First-principles data

- Bi2ScLuO6 (P3m1): SevenNet-l3i5 (machine-learned potential) elastic constant C11 168.1 GPa, elastic constant C12 155.6 GPa, elastic constant C13 114.9 GPa, elastic constant C33 152.5 GPa, elastic constant C44 56.46 GPa
- TaMoCuAl5 (#123): EAM (force field) elastic constant C11 113.2 GPa, elastic constant C12 126.3 GPa, elastic constant C13 83.35 GPa, elastic constant C33 97.87 GPa, elastic constant C44 40.26 GPa
- LaCo2BO6 (#155): MACE-MPA-0 (machine-learned potential) elastic constant C11 163.0 GPa, elastic constant C12 184.7 GPa, elastic constant C13 83.75 GPa, elastic constant C33 142.7 GPa, elastic constant C44 0.30 GPa
- delta-ZrH2: LDA (remark: doubtful: the cell is unstable against strain in DFT) elastic constant C11 100.4 GPa, elastic constant C12 172.9 GPa, elastic constant C44 -34.15 GPa
- Rb2PdI6 (Fm-3m): PBEsol (remark: doubtful) elastic constant C11 12.76 GPa, elastic constant C12 15.71 GPa, elastic constant C44 8.10 GPa
- ordered Ru3Ge0.5Sn0.5 (#166): PET-OMat-S (machine-learned potential) elastic constant C11 361.9 GPa, elastic constant C12 214.3 GPa, elastic constant C13 126.5 GPa, elastic constant C33 300.1 GPa, elastic constant C44 -4.51 GPa
- LaScO3 (#156): MACE-MPA-0 (machine-learned potential) elastic constant C11 152.1 GPa, elastic constant C12 132.8 GPa, elastic constant C13 62.02 GPa, elastic constant C33 117.5 GPa, elastic constant C44 45.19 GPa
- Au2PdAg (#216): EAM (force field) (remark: doubtful: the cell is unstable against strain in DFT) elastic constant C11 138.0 GPa, elastic constant C12 150.0 GPa, elastic constant C44 63.75 GPa
- bcc In: PET-OMat-S (machine-learned potential) elastic constant C11 43.29 GPa, elastic constant C12 35.20 GPa, elastic constant C44 -0.10 GPa
- PtH (#225): MACE-MPA-0 (machine-learned potential) (remark: doubtful: the cell is unstable against strain in DFT) elastic constant C11 189.7 GPa, elastic constant C12 250.5 GPa, elastic constant C44 10.45 GPa
- RePtSb (#216): PBEsol (remark: doubtful: the cell is unstable against strain in DFT) elastic constant C11 118.5 GPa, elastic constant C12 163.1 GPa, elastic constant C44 -53.18 GPa
- Pb5C3Ge2 (#156): PET-MAD-S 1.6 (machine-learned potential) elastic constant C11 65.47 GPa, elastic constant C12 33.01 GPa, elastic constant C13 16.91 GPa, elastic constant C33 30.41 GPa, elastic constant C44 -1.25 GPa